indium gallium phosphide (In<sub>4</sub>GaP<sub>5</sub>) in Cm, monoclinic, (010) biaxial strain, ε = -3%; DFT-LDA; harmonic mean of the directional hole effective masses: 0.169 m_e; strain energy: 19.83 meV per atom; average in-plane stress (tensile positive): -4.466 GPa
GeSiO<sub>4</sub> in P2<sub>1</sub>, monoclinic, +1.6% [001] uniaxial strain; RPBE+D3 (remark: doubtful); harmonic mean of the directional hole effective masses: 2.721 m_e
lead hafnium titanium oxide (Pb<sub>2</sub>HfTiO<sub>6</sub>) in P4/mmm, tetragonal, at 6 gigapascals; optB86b-vdW; harmonic mean of the directional hole effective masses: 0.432 m_e
ZnSn3O4 in I4mm, +1% uniaxial strain along [001]; r²SCAN+D3(BJ); harmonic mean of the directional hole effective masses: 1.004 m_e; strain energy: 0.185 meV per atom; uniaxial stress (tension positive): 0.347 GPa
strontium scandium niobium oxide (Sr<sub>2</sub>ScNbO<sub>6</sub>) in P4/mmm, tetragonal; DFT (PBE) (remark: doubtful); harmonic mean of the directional hole effective masses: 1.463 m_e
CdZn3S4 in P3m1; revPBE+D3(BJ); harmonic mean of the directional hole effective masses: 0.508 m_e
GeSnS<sub>2</sub>Se<sub>2</sub>, two-dimensional (2D) nanosheet, uniaxially strained by +2.4% along a shortest lattice vector; GLLB-SC; harmonic mean of the directional hole effective masses: 0.531 m_e
Zn2MoWO8 in I-4; DFT (PBE) (remark: doubtful); harmonic mean of the directional hole effective masses: 5.292 m_e
Sc2InN3 in Immm, -3% uniaxial strain along [010]; DFT (PBE); harmonic mean of the directional hole effective masses: 0.497 m_e; strain energy: 9.311 meV per atom; uniaxial stress (tension positive): -8.517 GPa
PbHfO<sub>2</sub>F<sub>2</sub> in R3m, rhombohedral; DFT (PBE); harmonic mean of the directional hole effective masses: 3.375 m_e
barium yttrium tantalum oxide (Ba<sub>2</sub>YTaO<sub>6</sub>) in P4/mmm, tetragonal; DFT-LDA (remark: doubtful); harmonic mean of the directional hole effective masses: 0.706 m_e
AlB2N3 in R32; rVV10 (remark: doubtful); harmonic mean of the directional hole effective masses: 1.168 m_e
lead hafnium tin oxide (Pb<sub>2</sub>HfSnO<sub>6</sub>) in P4/mmm, tetragonal; DFT (PBEsol) (remark: doubtful); harmonic mean of the directional hole effective masses: 1.704 m_e
TiBrCl in Fddd, orthorhombic; DFT (PBE) (remark: doubtful); harmonic mean of the directional hole effective masses: 3.061 m_e
MgZnSe2 in P-4m2, +0.5% biaxial strain in the (100) plane; DFT (PBEsol); harmonic mean of the directional hole effective masses: 0.332 m_e
MgZn<sub>2</sub>S<sub>2</sub>Se in P3m1, trigonal; DFT (PBE); harmonic mean of the directional hole effective masses: 0.355 m_e; polycrystalline shear modulus in the Voigt-Reuss-Hill approximation: 24.85 GPa; Hill-averaged Young's modulus: 65.54 GPa; elastic stiffness constant C<sub>11</sub>: 101.2 GPa; elastic stiffness constant C<sub>12</sub>: 42.64 GPa
CuAuReCl6 in R3; PW91 (remark: doubtful: the gap is so narrow that the bands may be inverted); harmonic mean of the directional hole effective masses: 1.833 m_e
HfZrSiGeO<sub>8</sub> in I-4m2, tetragonal, (001) biaxial strain, ε = +3.6%; PBE+rVV10L; harmonic mean of the directional hole effective masses: 2.453 m_e; strain energy: 27.95 meV per atom; average in-plane stress (tensile positive): 10.55 GPa
cotunnite-type SrH<sub>2</sub> in Pnma, orthorhombic, (001) biaxial strain, ε = -1.2%; RPBE; harmonic mean of the directional hole effective masses: 3.325 m_e
titanium tin sulfide (TiSnS<sub>4</sub>) in I-4m2, tetragonal; DFT (PBEsol); harmonic mean of the directional hole effective masses: 1.155 m_e
Mo<sub>4</sub>Se<sub>7</sub>S, two-dimensional (2D) nanosheet; MS2; harmonic mean of the directional hole effective masses: 0.621 m_e
Cd<sub>2</sub>GeSiO<sub>6</sub> in R3, rhombohedral; DFT (PBEsol) (remark: doubtful); harmonic mean of the directional hole effective masses: 2.148 m_e
YLuSi2O7 in C2/m; r2SCAN meta-GGA; harmonic mean of the directional hole effective masses: 2.630 m_e
alpha-WO<sub>3</sub> in P4/ncc, tetragonal, +1.5% [110] uniaxial strain; DFT (PBEsol) (remark: doubtful); harmonic mean of the directional hole effective masses: 2.071 m_e